Computed values

At the r²SCAN level, PtAu5 (Cmmm) shows a resistivity–mean free path product along the worst axis of 10.4 ×10⁻¹⁶ Ω m².

At the r²SCAN+rVV10 level, In12Bi3Sb (P4/mmm) shows a resistivity–mean free path product along the worst axis of 13.4 ×10⁻¹⁶ Ω m².

At the r²SCAN level, orthorhombic Zr2Co2Al (Cmmm) shows a resistivity–mean free path product along the worst axis of 57.2 ×10⁻¹⁶ Ω m².

At the r²SCAN+rVV10 level, Pt2Te (Cmcm) shows a resistivity–mean free path product along the worst axis of 26.5 ×10⁻¹⁶ Ω m².

At the r²SCAN level, V2CP MAX phase shows a resistivity–mean free path product along the worst axis of 13.6 ×10⁻¹⁶ Ω m².

According to r²SCAN, triclinic Sc3TaMn8 (P1) has a resistivity–mean free path product along the worst axis of 40.1 ×10⁻¹⁶ Ω m² and a current spin polarization of -20 %.

At the r²SCAN level, orthorhombic Y2RhZn (Amm2) shows a resistivity–mean free path product along the worst axis of 27.7 ×10⁻¹⁶ Ω m².

According to r²SCAN, hexagonal Ti6RhAl2 (P-62m) has a resistivity–mean free path product along the worst axis of 30.1 ×10⁻¹⁶ Ω m².

At the r²SCAN+rVV10 level, Ba2Zn (I4/mmm) shows a resistivity–mean free path product along the worst axis of 23.4 ×10⁻¹⁶ Ω m².

According to r²SCAN, tetragonal FeCo5Ga4 (P4/mmm) has a resistivity–mean free path product along the worst axis of 64.8 ×10⁻¹⁶ Ω m² and a current spin polarization of 25 %.

According to r²SCAN, LuCuSb2 (P4/nmm) has a resistivity–mean free path product along the worst axis of 48.1 ×10⁻¹⁶ Ω m².

According to r²SCAN, V12IrGe3 (Pmmm) has a resistivity–mean free path product along the worst axis of 18.1 ×10⁻¹⁶ Ω m².